compound & symmetry & case & theory & remark & binding energy (positive if they attract) [eV] \\
\hline
Mo & Im-3m & substitutional-interstitial Ru-C pair (Ru on the Mo site), supercell of 108 sites, pair distance 3.56 Å, 2 shared host neighbours, C with 6 neighbouring Mo & RPBE on rescaled r²SCAN geometries & not checked against measurements & 0.055 \\